We ran DFT-r2SCAN on W migration by the interstitial mechanism in TiSi (Pnma) (axes b < c < a) (remark: not checked against measurements) and found that its true interstitial energy above the ground-state configuration on a host lattice site is 0.80 eV.